Computed values

Task: estimate the HSE06+D3 result for SeBr3 (space group Cm).
Answer: unit-cell parameter a 6.872 Å, b 11.70 Å, c lattice constant 7.316 Å, crystal density 3.873 g/cm3, mean NN distance 2.457 Å and β (conventional cell) 111.7 °

Task: estimate the r2SCAN result for PtPd2Ni6 (space group C2/m).
Answer: atomic volume 12 Å³ per atom

Task: estimate the PBEsol result for CaAgBi (space group P-6m2).
Answer: calculated electronic band gap 0.0 eV

Q: What does r2SCAN give for Ba₄Rh₂AuZn (space group P-6m2)?
A: The electronic density of states near the Fermi level (within about 0.2 eV) is 0.775 states/eV per atom.